HSE06 on r²SCAN geometries gives an O atom (bonded to 1 In, 1 Ga and 1 Zn; 2.98 Å from the defect) at an O vacancy holding one H (charge -1; as H on metal; the missing O was bonded to 1 In, 2 Ga and 1 Zn; nearest metals Ga at 2.0 Å, Zn at 2.0 Å, Ga at 2.2 Å, In at 2.4 Å and Zn at 3.3 Å) in amorphous InGaZnO4 (remark: such values missed their lab check; a learned potential made the glass; it may ionize in a larger cell; metals trap two of the electrons, and in HSE06 such forms are almost never as stable as charge +1) a ¹⁷O quadrupolar coupling constant C_Q of 4.68 MHz.